Computed values

Crystal  Symmetry  System  Functional  Result  experiment
Ba3(BO3)As(11-20) slab  P6_3/mmc, hexagonal  -  G0W0 from r²SCAN, with the vacuum from r²SCAN  IP (G0W0) 4.26 eV; EA (G0W0) 1.30 eV  -
wurtzite AlN(10-10) slab  P6_3mc, hexagonal  -  band alignment in G0W0 (on r²SCAN's bands)  IP (G0W0) 7.52 eV; depth of the G0W0 conduction band minimum below the vacuum level at the most stable surface 1.11 eV  AlN (P63mc): ionisation energy = 9.5 eV (air-exposed epitaxial film, unchanged after sputter and anneal, synchrotron ARUPS), electron affinity = 1.9 eV
Ba2PbB6O12(10-110) slab  R-3c, rhombohedral  -  band alignment in G0W0 (on r²SCAN's bands)  IP (G0W0) 7.16 eV; EA (G0W0) 0.48 eV  -
Mg3WN4  Pmn21  (010) surface  G0W0 from r²SCAN, with the vacuum from r²SCAN  IP (G0W0) 6.13 eV; EA (G0W0) 0.89 eV  -